Calculated properties

DFT-LDA gives Ga3Y6O2 (I4/mmm) a density of states N(E) averaged over approximately E_F ± 0.4 eV of 0.455 states/eV per atom. WC predicts that Pt2VTa5 (P-4m2) (ferromagnetic) has a density of states N(E) averaged over approximately E_F ± 0.4 eV of 1.043 states/eV per atom, a spin polarisation in the vicinity of the Fermi level of 3.45 % and a maximum spin magnetic moment on a single atom of 0.321 μ_B.